DFT results

In experiments on NaBeAs (Ni2In type, P63/mmc), the density is 3.16 g/cm³ (directly measured density). NaBeAs (P4/nmm, no. 129) was studied in HSE06, where its computed least direct gap equals 2.02 eV, its density equals 3.43 g/cm³ and its energy above competing phases equals 16 meV/atom.
Rb₂AgScF₆ (R3̄, no. 148) was studied in r2SCAN+rVV10, where its formation energy equals -3.22 eV per atom.